Computed values

HSE06 on r2SCAN+rVV10 geometries gives NaCl-type Ga0.75Sc0.25N with Lu substituting 2.08% of the cations (unstressed, disorder represented by a single Ga35Sc12LuN48 quasirandom cell) (remark: the same calculation in r2SCAN+rVV10 missed its lab check) an energy above the wurtzite phase of 515.4 meV per formula unit. B2GP-PLYP-D3(BJ)//ωB97X-D3(BJ) predicts that the gas-phase dissociative electron attachment e⁻ + ZrCl3(StBu) → ZrCl3⁻ + StBu (remark: not checked against measurements; a ground state's spin is unsure; spin-contaminated) has a 0 K thermochemical threshold energy of 2.49 eV. PBE0-D3(BJ)//ωB97X-D3(BJ) predicts that the gas-phase dissociative ionization e⁻ + Ru(CO)3(NH3) → Ru(CO)2(NH3)⁺ + CO + 2 e⁻ (remark: not checked against measurements) has a 0 K thermochemical threshold energy of 8.39 eV. optB88-vdW//r2SCAN+rVV10 gives the reaction O-H* + PH2(tBu) → O-PH(tBu)* + H2 (PH2(tBu) = (tert-butyl)phosphine) on a-SiO2 with an OH site density of 4.1 sites/nm² (1.45 nm² surface unit cell) (remark: not checked against measurements; one patch of a glass that a learned potential made; the slab has a lower form) a final-state energy with products adsorbed, relative to reactants at infinite separation of -0.68 eV, a ΔE, separated reactants → separated products of -0.60 eV and an E_des of the gaseous product of 0.08 eV.